DFT results

- P(OMe)3 adsorbed on bare Cu(111), coverage 1.14 per nm², intact: r²SCAN+rVV10 shortest interfacial P-Cu bond, adsorbate P to substrate Cu 2.19 angstrom, maximum adsorption-induced P–O bond length change -0.035 angstrom